Computed values

Within DFT-r2SCAN, Ni5AgAu2In16 intermetallic (space group I222) is found to have a ρ of 9.240 g/cc, a mean nearest-neighbor separation of 2.726 Å, a lattice parameter a of 9.355 Å, a length of lattice vector b of 9.360 Å, a c-axis lattice parameter of 10.80 Å and a mean interatomic distance between silver and its 10 nearest neighbouring atoms of 2.854 Å.